Within ωB97M-V//r²SCAN+rVV10, the ligand transfer F* + AlCl(CH3)2 → CH3* + AlFCl(CH3), which hands CH3 to a top La atom (originally bonded to 9 F; already with 2 CH3 in place of as many F) on (0001) surface of LaF3 (surface unit cell of 1.33 nm²) (remark: not checked against measurements) is found to have an adsorption energy before reaction (negative if bound) of -1.87 eV and a reaction energy (from the separated reactants to the adsorbed products, before desorption) of -1.00 eV.
the aqueous oxidation of the Si-Sn bond of SiH3-SnH3 (a cluster model of SiGeSn) by peracetic acid (3 further explicit waters, etchant at 1 mol/L, multistep oxidation) was studied in ωB97M-V/SMD//B3LYP-D4 (remark: this method missed its lab check), where its electronic energy of the reactant complex relative to the separated reactants equals -26.0 kJ/mol, its electronic energy of the intermediate relative to the separated reactants (adduct) equals 36.5 kJ/mol, its electronic energy of the second transition state relative to the separated reactants (Sn-O forms, Si-Sn breaks, O-O breaks and H transfer) equals 54.2 kJ/mol and its electronic energy of the product complex relative to the separated reactants equals -463.8 kJ/mol.